BiSbOSe2 [Cmc2_1]
functional: r2SCAN meta-GGA
remark: doubtful: the cell and its end members may not have kept one structure
energy of mixing from Bi2OSe2 and Sb2OSe2 in the Cmc21 structure: 25.47 meV/atom